gaseous Mg(SiMe3)Cl, name: chloro(trimethylsilyl)magnesium by ωB97M-V//ωB97X-D3(BJ) => Si 3p contribution to the orbital from which the electron is removed in vertical ionisation 46 %, Mg 3s contribution to the orbital from which the electron is removed in vertical ionisation 17 %, C 2p contribution to the orbital from which the electron is removed in vertical ionisation 10 %, H 1s contribution to the orbital from which the electron is removed in vertical ionisation 9 %, Cl 3p contribution to the orbital from which the electron is removed in vertical ionisation 7 %, Si 3s contribution to the orbital from which the electron is removed in vertical ionisation 4 %